Simulation summary

Compound	Case	Functional	Remark	ΔV_dopant (electron energy, SiO2 − Si) [eV]
In_Si substitutional defect at the Si(111)-SiO2 interface, abrupt-interface model	1.95×10¹⁴ per cm²	hybrid DFT (HSE06)	includes band bending; an idealized interface; this method failed its lab check	0.13